InGaZnO4 in the amorphous phase, O atom (bonded to 1 In and 3 Zn; 3.81 Å from the defect) at an O vacancy (charge +2; the missing O was bonded to 1 Ga and 2 Zn; nearest metals Zn at 1.9 Å, Ga at 2.1 Å, Zn at 2.6 Å, Zn at 2.8 Å and Zn at 3.3 Å) | LAK on r²SCAN geometries (remark: such values missed their lab check; a learned potential made the glass) | quadrupole coupling C_Q of ¹⁷O: 3.35 MHz